Computed values

compound, symmetry, theory, ΔE_f [eV atom⁻¹]
monoclinic Zn2GeP2Cl2, C2, GGA-PBE, -0.31